Computed values

| Crystal | Symmetry | Method | D(E) averaged from about 0.2 eV below to about 0.2 eV above E_F [states/eV per atom] | Isotropic shear modulus μ (Hill approximation) [GPa] | Hill-averaged Young's modulus [GPa] | C11 [GPa] | C12 [GPa] | C44 [GPa] |
|---|---|---|---|---|---|---|---|---|
| La3YO | Pm-3m | HSE06 hybrid DFT | 0.734 | 27.76 | 70.87 | 75.74 | 41.42 | 38.32 |